ordered Hf$_{0.5}$Zr$_{0.5}$O$_2$ (P-1), silicon replacing oxygen ($\mathrm{Si_{O}}$), ordered alloy, host site 2i (neighbors: 1 × Hf, 2 × Zr, 1 × O, ⟨d⟩ = 2.20 Å) by DD-RSH-CAM (remark: this charge state isn't settled) => Si off-site displacement, q = +6 1.54 Å